crystal, system, functional, remark, result
Ta-N bond breaking by aqueous H3PO4 etchant on surface-oxidized Ta nitride (surface cluster model TaO(OH)2-NHTaO(OH)2), "3 additional explicit waters, etchant concentration 1 mol/L, via initial coordination of the entering group to the metal", PBE0-D3(BJ)/SMD//B3LYP-D4, "this method missed its lab check; no saddle was found, so a constrained structure stands in for it; includes the metal's uptake of water; the metal may hold too few waters; forms with a further bridge, which can be much lower, were left out", free energy of the third transition state (Ta-N bond breaking) with respect to the isolated reactants at 25 °C -94.1 kJ/mol
the aqueous cleavage of the Ge-O bond of Ge(OGeH3)2(OH)-OGeH3 (a cluster model of GeO2) by acid hydrolysis with H3O⁺, "3 further explicit waters, etchant at 1 mol/L, associative path", LC-ωPBE-D3(BJ)/SMD//B3LYP-D4, "this method missed its lab check; probably too high, as the hydronium must stay beside the bond", "free energy of the third transition state (Ge-O bond breaking) with respect to the isolated reactants at 25 °C 50.4 kJ/mol; relative Gibbs energy of the post-reaction complex (25 °C, separated reactants as zero) 26.0 kJ/mol"
Si–O bond cleavage by H3PO4 in the low-k organosilicate cluster model Si(CH3)F2-OSiH3 in aqueous solution, "3 additional explicit H₂O, etchant at 1 mol L⁻¹, associative reaction path", LC-ωPBE-D3(BJ)/SMD//B3LYP-D4, "this method missed its lab check; in ωB97M-V/SMD it lies below a neighboring minimum, so is no barrier from that side", free energy of the third transition state (Si-O bond breaking) with respect to the isolated reactants at 25 °C 62.3 kJ/mol
hydrolysis of the Si–O bond in the SiO2 cluster model Si(OSiH3)F2-OSiH3 by H2O in aqueous solution, "2 additional explicit water molecules, pure water, associative mechanism", LC-ωPBE-D3(BJ)/SMD//B3LYP-D4, "this method missed its lab check; in ωB97M-V/SMD it lies below a neighboring minimum, so is no barrier from that side", "relative Gibbs energy of the third transition state (hydrogen transfer, 25 °C, separated reactants = 0) 44.4 kJ/mol; fourth transition-state free energy with respect to infinitely separated reactants (silicon–oxygen bond cleavage, 25 °C) 50.0 kJ/mol"
aqueous cleavage of the Si-Sb bond of SiH2(OH)-SbH2 (a cluster model of antimony-doped silicon) by HF2⁻ with NH4⁺, "3 additional explicit water molecules, 1 M preassociated etchant, associative pathway", ωB97M-V/SMD//B3LYP-D4, "this method missed its lab check; in ωB97M-V/SMD it lies below a neighboring minimum, so is no barrier from that side", "relative Gibbs energy of the third transition state (hydrogen transfer, 25 °C, separated reactants = 0) 21.0 kJ/mol"
cleavage of the Si-N bond in Si(OH)F2-NHSiH3 (Si3N4 cluster model) by aqueous HF in the presence of H3PO4, "3 additional explicit water molecules, 1 M preassociated etchant, associative pathway", r2SCAN-D4/SMD//B3LYP-D4, "this method missed its lab check; no saddle was found, so a constrained structure stands in for it", free energy of the third transition state (Si-N bond breaking) with respect to the isolated reactants at 25 °C -12.8 kJ/mol
aqueous cleavage of the Si-N bond of Si(SiH3)2(NH2)-NHSiH3 (a cluster model of silicon-rich nitride) by F⁻, "3 additional explicit H₂O, etchant at 1 mol L⁻¹, associative reaction path", PBE0-D3(BJ)/SMD//B3LYP-D4, "this method missed its lab check; no saddle was found, so a constrained structure stands in for it", free energy of the third transition state (Si-N bond breaking) with respect to the isolated reactants at 25 °C 83.2 kJ/mol
"aq. H2O2 oxidation of Ga(OH)2(H2O)-PH2 (Ga-P bond, GaP cluster model)", "no additional explicit water molecules, 1 M etchant, stepwise oxidation", ωB97M-V/C-PCM//B3LYP-D4, "this method missed its lab check; probably too high, as this functional overestimates saddles with a long O-O bond; includes the metal's uptake of water; the metal may hold too few waters", "free energy of transition state 3 relative to the isolated reactants, P-O bond forming while the Ga-P and O-O bonds break with H transfer, 25 °C 89.3 kJ/mol"
aqueous Si-O scission with HF2⁻ as the etching species (SiF3-OSi(OH)3 cluster for SiO2), "2 additional explicit H₂O, etchant at 1 mol L⁻¹, associative reaction path", LC-ωPBE-D3(BJ)/SMD//B3LYP-D4, "this method missed its lab check; in ωB97M-V/SMD it lies below a neighboring minimum, so is no barrier from that side", "relative Gibbs energy of the third transition state (hydrogen transfer, 25 °C, separated reactants = 0) -34.1 kJ/mol"
aqueous Ga-N scission with HF2⁻ as the etching species (GaF2(H2O)-NHGa(OH)2(H2O) cluster for GaN), "3 additional explicit waters, etchant concentration 1 mol/L, via initial coordination of the entering group to the metal", ωB97M-V/C-PCM//B3LYP-D4, "this method missed its lab check; no saddle was found, so a constrained structure stands in for it; includes the metal's uptake of water; the metal may hold too few waters; forms with a further bridge, which can be much lower, were left out", free energy of the third transition state (Ga-N bond breaking) with respect to the isolated reactants at 25 °C 0.9 kJ/mol